crystal	case	method	remark	energy relative to the polar form [meV per 4-atom cell]
an SnS-type monolayer of GeSe	at -2% strain along the zigzag axis with the other axis held, in a form with no polar shift, on the polar form's lattice	HSE06 on r²SCAN+rVV10 geometries	not checked against measurements	531.43
SnS monolayer (SnS structure type)	εxx = εyy = +1%, non-polar configuration with a and b of the polar phase	DFT-PBEsol	not checked against measurements	7.25
two-dimensional GeS monolayer with the SnS-type lattice	in a form with the cell's two metals shifted opposite ways, on the polar form's lattice	DFT-r2SCAN	not checked against measurements	251.57
an SnS-type monolayer of SnSe	at +1% biaxial strain, in a form with no polar shift, on the polar form's lattice	r²SCAN+rVV10	not checked against measurements	102.91
two-dimensional SnTe monolayer with the SnS-type lattice	εxx = εyy = +2%, non-polar configuration with a and b of the polar phase	DFT (LDA)	not checked against measurements	2.71